Computed values

r2SCAN+SOC predicts that Ir5 Rh4 (No. 139) has a density of states within about 0.2 eV of the Fermi level of 0.962 states/eV per atom.
PET-MAD-S 1.6 (machine-learned potential) gives Ge2 Ir1 Pt1 (No. 11) a bulk modulus of 144 GPa.